First-principles data

H/Si(100)-(2×1) at 1 ML coverage (one H on each dimerized Si), band of the antisymmetric deformation of CH3 bonded to O (6 modes per cell) at the reacting site after the step Si-H* + Hf(OMe)4 → Si-Hf(OMe)3* + MeOH, simulation cell of 1.2 nm² by r2SCAN+rVV10 (remark: the product may have lower forms) -> harmonic wavenumber of the band's lowest mode 1480 cm-1, harmonic wavenumber of the band's highest mode 1486 cm-1
amorphous InGaZnO_x (In/Ga/Zn molar ratio 2/1/3), O atom (bonded to 2 In, 1 Ga and 1 Zn at 1.87 to 2.49 Å), defect-free, melt-quenched sample 6 by r2SCAN with semicore states (remark: such values missed their lab check; a learned potential made the glass) -> quadrupole coupling C_Q of ¹⁷O 4.04 MHz
transition state for the gas-phase protolysis reaction MoO2Cl2 + HBr → MoO2BrCl + HCl, singlet pathway by ωB97X-D3(BJ) -> H-Cl distance (forming bond) 1.62 Å, H-Cl Mayer bond order (forming bond) 0.37
Ti/Ta(110) (single adatom, 1.5% biaxial tensile strain) by r2SCAN+rVV10 (remark: not checked against measurements; functionals disagree on its spin) -> hopping diffusion barrier in the easiest direction 0.233 eV
BH3 on Br/Mo(321) at an Br precoverage of 6.3 atoms/nm², A = 1.11 nm² by rev-vdW-DF2 -> shortest bond from adsorbate B to surface Mo 2.34 Å, shortest bond from adsorbate H to surface Mo 1.90 Å, longest B-H bond length within the adsorbate 1.42 Å
hexagonal MoP (molybdenum monophosphide) (P-6m2), vacancy-assisted Re migration, Mo-substitutional, in a pair with V_Mo, rich limits at Δμ_i = 0 or zero vacancy formation energy, whichever is reached first, without other compounds by DFT (r2SCAN) (remark: this method missed its lab check; diffusion in real samples may be far faster) -> activation energy of diffusion with equilibrium vacancies (Mo-rich) 6.27 eV, activation energy of diffusion with equilibrium vacancies (P-rich) 4.86 eV
bromellite (beryllium monoxide), Cr interstitial (Cr_i) by hybrid DFT (HSE06) (remark: a lower state may be missing; less sure for a partly filled d or f shell; the host's gap may be too narrow; this method missed its lab check) -> transition level above valence band (+3/+2) 3.77 eV, transition level below conduction band (+3/+2) 5.80 eV, transition level above valence band (+2/+1) 5.15 eV, transition level below conduction band (+2/+1) 4.42 eV, transition level above valence band (-3/-4) 9.23 eV, transition level below conduction band (-3/-4) 0.34 eV
H interstitial near the amorphous La2O3/amorphous SiO2 interface, z = 3.5 Å into a-SiO2 (z = 0 at interface 2), nearest bonded atoms 1 O at q = +1 and 1 Si at q = -1 by HISS (remark: one site in one model; a metastable level in HSE06; not converged with the cell's size; its depth differs with its charge; the same calculation in HSE06 missed its lab check) -> transition level above valence band of amorphous La2O3 (0/-1) 1.55 eV